DFT results

Q: What does rMS-RPBEl give for PtSeS in P3m1 (remark: doubtful: it includes the strain energy of another functional's geometry)?
A: The ΔH_mix relative to PtSe₂ (P3̄m1) and PtS₂ (P3̄m1) is 14.43 meV/atom.

Q: What does GGA-PBEsol give for the (110) surface of PtIn5 in I4/mcm (10.5 Å film)?
A: The vacuum work function is 4.09 eV.

Q: What does GGA-PBEsol give for neutral Au_Al (8-fold site) in La₃Au₈Al₃ in P1̄ (28-site supercell)?
A: The density of states within about 0.4 eV of the Fermi energy is 0.510 states/eV per atom.

Q: What does SevenNet-0+D3(BJ) (machine-learned potential) give for the (110) surface plane of CuBO₂ in I4̄2d (thickness t = 9.1 Å)?
A: The surface energy σ is 0.79 J/m^2.

Q: What does N12-SX give for the (110) surface plane of Cs₂LuAgF₆ in Fm3̄m (thickness t = 9.7 Å)?
A: The ionization energy is 6.63 eV.

Q: What does GGA-PBEsol give for PbClI in P4/nmm?
A: The average volume per atom is 29.5 Å³/atom.

Task: estimate the r²SCAN result for Lu₂Sc₂Cu₄O₄Se₃S in I4mm (remark: doubtful).
Answer: orientationally averaged effective hole mass (harmonic average) 0.663 mₑ

Q: What does HSE give for Sr₂PdGa₁₀ in I4/mmm?
A: The density of states within about 0.4 eV of the Fermi energy is 0.226 states/eV per atom.

Task: estimate the HSEsol result for BaAgO₂ in Cmmm.
Answer: average volume per atom 16.1 Å³/atom

Q: What does GGA-PBEsol give for Zn_Ga in Ba₂InGaO₅ in Ima2 (1/4 substitution) (remark: doubtful: the moment doesn't fit the electron count, so bands are partly filled on this k-mesh)?
A: The net μ_spin per cell is 0.778 Bohr magnetons and the maximum atom-resolved spin moment is 0.130 Bohr magnetons.

Q: What does HSE give for Tl₃SeF in P2₁/m (remark: doubtful: it includes the strain energy of another functional's geometry)?
A: The formation energy is -0.90 eV/atom.

Q: What does LAK give for a neutral Ge vacancy (site 3 of 3) in Sn3SiGe4 in Amm2 (32-atom cell)?
A: The density of states within about 0.4 eV of the Fermi energy is 0.188 states/eV per atom.

Task: estimate the LDA result for the (100) surface plane of V₃Si₂ in P4/mbm (thickness t = 12.6 Å) (remark: doubtful: it includes the strain energy of another functional's geometry).
Answer: surface energy σ 3.10 J/m^2

Q: What does r²SCAN give for GeSi₄C₂ in Cm?
A: The density of states within about 0.4 eV of the Fermi energy is 0.162 states/eV per atom.

Q: What does r²SCAN give for the (110) surface plane of TaVW₄ in P4/mmm (thickness t = 4.4 Å)?
A: The surface energy σ is 3.29 J/m^2.

Q: What does r2SCAN+D3(BJ) give for CdHgZn₆Te₈ in Cm (remark: doubtful: it includes the strain energy of another functional's geometry)?
A: The formation energy is -0.46 eV/atom.

Task: estimate the BEEF-vdW result for the (100) surface plane of LiCe₂O₃H in Immm (thickness t = 6.9 Å).
Answer: density of states within about 0.2 eV of the Fermi energy 0.992 states/eV per atom, spin polarization P close to the Fermi level 86.44 % and maximum atom-resolved spin moment 1.036 Bohr magnetons

Q: What does EAM (force field) give for Ag₃Cu₂ in P4/mmm?
A: The stiffness matrix element C44 is 56.40 GPa, the polycrystalline Poisson's ratio ν (Hill average) is 0.365, the polycrystalline longitudinal sound velocity is 4.148 km s⁻¹, the polycrystalline transverse sound velocity is 1.913 km s⁻¹ and the Debye temperature derived from elastic moduli is 260.6 K.

Q: What does r2SCAN+rVV10 give for the (100) surface plane of Pb₂SnSe₃ in Cmmm (thickness t = 9.1 Å)?
A: The ionization energy is 4.23 eV.

Task: estimate the HSE result for As_Sb (site 4 of 4) in Ga₅Al₂Sb₇ in I4̄m2 (1/14 substitution).
Answer: computed largest energy gap near the Fermi level 1.044 eV and computed highest occupied to lowest unoccupied eigenvalue gap 1.044 eV

Q: What does r2SCAN+rVV10 give for Se_S (site 1 of 4) in TiMo₂TaS₈ in P6̄m2 (4.17% Se doping)?
A: The lattice parameter a is 3.255 Å, the unit cell dimension c is 24.66 Å, the doped-site bond distance d_avg, averaged over the 3 nearest neighbours is 2.540 Å and the relative change in mean atomic volume is 0.554 %.

Q: What does GGA-PBEsol give for the (010) surface of IrAg2Zn8 in Immm (10.1 Å film)?
A: The surface energy σ is 1.15 J/m^2.

Task: estimate the PBEsol+D3 result for Sb_S in Mg₆SSe₅ in C2/m (1/4 substitution) (remark: doubtful).
Answer: net μ_spin per cell 0.292 Bohr magnetons and maximum atom-resolved spin moment 0.115 Bohr magnetons

Q: What does r²SCAN give for a neutral P vacancy in BPSe4 in I-4 (30-atom cell)?
A: The average outward relaxation of the first-neighbor shell around the defect is -0.447 Å and the maximum host-atom displacement is 0.832 Å.

Q: What does r²SCAN give for a neutral Ga-on-B antisite in Ga3BNP3 in Amm2 (48-atom cell)?
A: The average outward relaxation of the first-neighbor shell around the defect is 0.279 Å and the maximum host-atom displacement is 0.282 Å.

Q: What does r²SCAN give for the (11-20) surface of GdAl2Si2 in P-3m1 (8.3 Å film)?
A: The vacuum work function is 4.06 eV.

Task: estimate the rSCAN result for Ta substituting for Nb in NbMoB2 in Amm2 (1 in 7) (remark: doubtful: it includes the strain energy of another functional's geometry).
Answer: energy of substitution -0.13 eV

Task: estimate the AM05 result for neutral Si_Co in ThCr2Si2-type LaCo₂Si₂ (25-site supercell).
Answer: density of states within about 0.4 eV of the Fermi energy 0.721 states/eV per atom

Q: What does HSE12s give for Zn_Ga in Y₅Ru₂Ga in Fmmm (1/4 substitution)?
A: The density of states within about 0.4 eV of the Fermi energy is 0.610 states/eV per atom.

Task: estimate the SevenNet-0 (machine-learned potential) result for Ba₃RuFe₂O₉ in P3̄m1.
Answer: Voigt–Reuss–Hill shear modulus 41.18 GPa, Hill Young's modulus E_H 110.1 GPa, stiffness matrix element C11 198.8 GPa, stiffness matrix element C12 81.23 GPa, stiffness matrix element C13 60.08 GPa and stiffness matrix element C33 212.0 GPa

Task: estimate the LDA result for the (100) surface plane of tetragonal YOCl (thickness t = 5.8 Å).
Answer: computed energy band gap 3.71 eV

Q: What does HSE give for Li₂CuAgO₄ in Pmm2 (remark: doubtful: it includes the strain energy of another functional's geometry)?
A: The formation energy is -0.65 eV/atom.